## N2 adsorbed on chlorinated monoclinic HfO2(-111), with 2.3 terminal Cl and 6.9 bridging Cl per nm², coverage 0.76 per nm², intact
r2SCAN+rVV10 results
remark: not checked against measurements
energy of adsorption, negative when adsorption is favorable: -0.12 eV